{"formula": "Fr2Rb4I5Br", "sg": "C2/m, no. 12", "xc": "r2SCAN", "remark": "doubtful", "orientationally averaged effective hole mass (harmonic average) [m₀]": 1.539}
{"formula": "lead tungsten oxide (Pb2WO5)", "sg": "C2/c, no. 15", "xc": "HSE12", "orientationally averaged effective hole mass (harmonic average) [m₀]": 0.390, "Voigt–Reuss–Hill shear modulus [GPa]": 33.35, "isotropic Young's modulus in the Voigt–Reuss–Hill (VRH) scheme [GPa]": 87.32, "ω_max(Γ) of the simulation cell [cm^-1]": 907.0, "ν_H": 0.309, "polycrystalline longitudinal elastic wave velocity v_l [km s⁻¹]": 3.592}